- Ti6Co5Ir [Immm], -2% uniaxial strain along [010]: DFT (r2SCAN) near-Fermi-level density of states (DOS, window half-width ≈ 0.4 eV) 0.639 states/eV per atom, electron spin polarization in an energy window around EF 64.64 %, largest on-site spin moment 1.455 Bohr magnetons, energy difference ΔE with respect to the unstrained lattice 3.774 meV per atom, stress along the uniaxial loading direction (positive for tension) -4.494 GPa
- HfZr3P4 [P-6m2]: DFT (r2SCAN) V/N 18.5 Å3/atom
- SrOsFeSe6 [P-31m]: DFT (PBEsol) (remark: not the ground state) V/N 21.9 Å3/atom
- Rb2Ge3Te5 [C2/m]: DFT (PBEsol) (remark: without LO-TO splitting) maximum zone-center phonon frequency (no LO-TO splitting) 199 cm^-1
- In2AlP2As [Cm]: MACE-MPA-0 (machine-learned potential) formation enthalpy -0.35 eV per atom
- Sc3Li4Si4 [Immm]: GAM near-Fermi-level density of states (DOS, window half-width ≈ 0.4 eV) 0.255 states/eV per atom
- RuGa2Al6 [P-62m]: hybrid DFT (HSE06) near-Fermi-level density of states (DOS, window half-width ≈ 0.2 eV) 0.215 states/eV per atom
- Mg2In2O5 [P6_3/mmc]: SCAN median photon energy of the optical transitions 8.535 eV
- Mg2Ge2P3As [Pm], -1% uniaxial strain along [001]: mBEEF calculated energy gap 0.00 eV
- Zr2Sn [P4/nmm]: DFT (LDA) calculated energy gap 0.00 eV
- Mo3Se2S2Te2 [Cm], at 1.5 GPa: rVV10 V/N 21.3 Å3/atom
- Sc2FeAlC [P4/mmm]: hybrid DFT (HSE06) formation enthalpy -0.21 eV per atom
- MnWB [P4/mbm]: DFT (PBEsol) bulk elastic modulus 305 GPa
- Hg2Zn3S4Se [I-4m2]: DFT (PBEsol) softest optical mode frequency at q = 0 (negative if unstable) 24.03 cm^-1
- La5ZnPb3 [P6_3/mcm]: DFT (r2SCAN) a 9.824 Å, c lattice constant 6.983 Å, calculated density 7.862 g cm⁻³, mean nearest-neighbour distance 3.274 Å, shortest Pb–neighbor distance in the first coordination shell 3.306 Å, distance from Pb to its farthest first-shell neighbor 3.662 Å
- MoCo3 [I4/mmm], at the lattice parameters of CrCo3: DFT (PBEsol) near-Fermi-level density of states (DOS, window half-width ≈ 0.2 eV) 1.074 states/eV per atom, mean Fermi speed 2.420 10⁵ m/s, electron spin polarization in an energy window around EF -6.26 %, largest on-site spin moment 0.623 Bohr magnetons